DFT results

Mo(110) (clean surface), inhibitor layer of FC6H4NH2 (bound by FC6H4NH2 → C6H5NF* + ½ H2), slab cell with a surface area of 1.54 nm² / r²SCAN+rVV10 (remark: this method missed its lab check on layers' densities and losses; the full layer is bonded otherwise than a lone molecule) / saturation coverage, until sites run out or further molecules gain over 2.0 eV less than the first: 2.6 molecules per nm²
Ru(0001) (clean surface), inhibitor layer of butylamine (bound by BuNH2 → C4H10N* + ½ H2), slab cell with a surface area of 1.57 nm² / rev-vdW-DF2//r²SCAN+rVV10 (remark: r2SCAN+rVV10 missed its lab check on layers' densities and losses) / saturation coverage, until sites run out or further molecules gain over 1.1 eV less than the first: 2.5 molecules per nm²
amorphous HfO2 film surface with an areal OH density of 6.7/nm², inhibitor layer of butylamine (bound by BuNH2 + OH* → C4H10N* + H2O), slab cell with a surface area of 1.19 nm² / r²SCAN+rVV10 (remark: this method missed its lab check on layers' densities and losses; one patch of a glass that a learned potential made; the full layer is unfavourable at 200 °C and 100 Pa) / saturation coverage, until sites run out or further molecules gain over 0.5 eV less than the first: 4.2 molecules per nm²
methylated amorphous SiO2 with 2.8 Si-CH3/nm² and 1.4 OH/nm² (model of SiOCH), inhibitor layer of bis(dimethylamino)dimethylsilane (bound by SiMe2(NMe2)2 + H* → SiC4H12N* + C2H7N), slab cell with a surface area of 1.45 nm² / optB88-vdW//r²SCAN+rVV10 (remark: r2SCAN+rVV10 missed its lab check on layers' densities and losses; another form might fill its gaps; one patch of a glass that a learned potential made; the slab may have a lower form) / saturation coverage, until sites run out or further molecules gain over 0.5 eV less than the first: 0.7 molecules per nm²
Cu(111) (clean surface), inhibitor layer of benzenethiol (bound by PhSH → C6H5S* + ½ H2), slab cell with a surface area of 1.48 nm² / optB88-vdW//r²SCAN+rVV10 (remark: r2SCAN+rVV10 missed its lab check on layers' densities and losses; the full layer is bonded otherwise than a lone molecule) / saturation coverage, until sites run out or further molecules gain over 1.2 eV less than the first: 5.4 molecules per nm²
W(110) (clean surface), inhibitor layer of bis(dimethylamino)dimethylsilane (bound by SiMe2(NMe2)2 → SiC4H12N* + C2H6N*), slab cell with a surface area of 1.48 nm² / optB88-vdW//r²SCAN+rVV10 (remark: r2SCAN+rVV10 missed its lab check on layers' densities and losses) / saturation coverage, until sites run out or further molecules gain over 1.4 eV less than the first: 1.3 molecules per nm²
amorphous Al2O3 film surface with an areal OH density of 7.2/nm², inhibitor layer of butanal (bound by butanal → C4H8O*), slab cell with a surface area of 1.11 nm² / optB88-vdW//r²SCAN+rVV10 (remark: r2SCAN+rVV10 missed its lab check on layers' densities and losses; one patch of a glass that a learned potential made; the slab has a lower form; this layer may not form) / saturation coverage, until sites run out or further molecules gain over 0.5 eV less than the first: 4.5 molecules per nm²
amorphous MoO3 with 4.1 OH/nm² (model of the native oxide on Mo), inhibitor layer of acetic acid (bound by AcOH + OH* → C2H3O2* + H2O), slab cell with a surface area of 1.46 nm² / r²SCAN+rVV10 (remark: this method missed its lab check on layers' densities and losses; one patch of a glass that a learned potential made; the full layer is unfavourable at 200 °C and 100 Pa) / saturation coverage, until sites run out or further molecules gain over 0.6 eV less than the first: 4.1 molecules per nm²
β-Si3N4(0001) surface terminated with 6.0 OH nm⁻² and 6.0 NH nm⁻², inhibitor layer of butanal (bound by butanal + H* → C4H9O*), slab cell with a surface area of 1.50 nm² / HSE06-D3(BJ)//r²SCAN+rVV10 (remark: r2SCAN+rVV10 missed its lab check on layers' densities and losses; the slab has a lower form; this layer may not form) / saturation coverage, until sites run out or further molecules gain over 0.5 eV less than the first: 5.3 molecules per nm²
clean TiN(100), inhibitor layer of butanoic acid (bound by nPrCOOH → C4H7O2* + ½ H2), slab cell with a surface area of 1.78 nm² / optB88-vdW//r²SCAN+rVV10 (remark: r2SCAN+rVV10 missed its lab check on layers' densities and losses; its electronic state is in doubt) / saturation coverage, until sites run out or further molecules gain over 1.6 eV less than the first: 5.6 molecules per nm²
amorphous Ta2O5 film surface with an areal OH density of 4.7/nm², inhibitor layer of acetylacetone (enol) (bound by Hacac + OH* → C5H7O2* + H2O), slab cell with a surface area of 1.27 nm² / ωB97M-V//r²SCAN+rVV10 (remark: r2SCAN+rVV10 missed its lab check on layers' densities and losses; one patch of a glass that a learned potential made; the slab has a lower form) / saturation coverage, until sites run out or further molecules gain over 1.0 eV less than the first: 3.1 molecules per nm²
amorphous TiO2 film surface with an areal OH density of 4.1/nm², inhibitor layer of bis(dimethylamino)dimethylsilane (bound by SiMe2(NMe2)2 + H* → SiC4H12N* + C2H7N), slab cell with a surface area of 1.46 nm² / optB88-vdW//r²SCAN+rVV10 (remark: r2SCAN+rVV10 missed its lab check on layers' densities and losses; one patch of a glass that a learned potential made) / saturation coverage, until sites run out or further molecules gain over 0.6 eV less than the first: 2.0 molecules per nm²
monoclinic ZrO2(-111), hydroxylated (4.5 bridging OH per nm²), inhibitor layer of (dimethylamino)trimethylsilane (bound by SiMe3(NMe2) + H* → SiC3H9* + C2H7N), slab cell with a surface area of 1.33 nm² / HSE06-D3(BJ)//r²SCAN+rVV10 (remark: r2SCAN+rVV10 missed its lab check on layers' densities and losses) / saturation coverage, until sites run out or further molecules gain over 0.5 eV less than the first: 3.0 molecules per nm²
(0001) facet of hexagonal La2O3 bearing 10.0 hydroxyl (OH) groups per square nanometer, inhibitor layer of (dimethylamino)trimethylsilane (bound by SiMe3(NMe2) + H* → SiC3H9* + C2H7N), slab cell with a surface area of 1.20 nm² / optB88-vdW//r²SCAN+rVV10 (remark: r2SCAN+rVV10 missed its lab check on layers' densities and losses; the slab has a lower form; this layer may not form) / saturation coverage, until sites run out or further molecules gain over 0.5 eV less than the first: 2.5 molecules per nm²
Ir(111) (clean surface), inhibitor layer of aniline (bound by aniline → aniline*), slab cell with a surface area of 1.59 nm² / rev-vdW-DF2//r²SCAN+rVV10 (remark: r2SCAN+rVV10 missed its lab check on layers' densities and losses; one more molecule would fit) / saturation coverage, until sites run out or further molecules gain over 1.1 eV less than the first: 1.3 molecules per nm²
Cu2O(100) surface bearing 5.6 bridging OH groups per nm², representing the native oxide of copper, inhibitor layer of acetylacetone (enol) (bound by Hacac + OH* → C5H7O2* + H2O), slab cell with a surface area of 1.43 nm² / optB88-vdW//r²SCAN+rVV10 (remark: r2SCAN+rVV10 missed its lab check on layers' densities and losses) / saturation coverage, until sites run out or further molecules gain over 0.5 eV less than the first: 2.8 molecules per nm²
Si(100)-(2×1) with H-Si-Si-H surface dimers (one H per dimer atom), inhibitor layer of aniline (bound by aniline → C6H6N* + H*, opening a bond of the surface), slab cell with a surface area of 1.18 nm² / r²SCAN+rVV10 (remark: this method missed its lab check on layers' densities and losses; this layer may not form) / saturation coverage, until sites run out or further molecules gain over 0.5 eV less than the first: 3.4 molecules per nm²